Simulation summary

Crystal & Case & Method & Remark & C_Q(⁶⁷Zn) [MHz] \\
\hline
low-density amorphous InGaZnO$_{4}$ (5.53 g/cm³) & Zn atom (bonded to 4 O at 1.88 to 2.15 Å), defect-free, melt-quenched sample 4 & LAK on r2SCAN geometries & such values missed their lab check; a learned potential made the glass & 34.3 \\